Ti₂VTa₂C₅ in R3̄m
functional: DFT (PBE)
enthalpy of formation: -0.72 eV/atom

Mg2SnPBr3 in P4/mmm
functional: DFT-LDA
enthalpy of formation: -1.02 eV/atom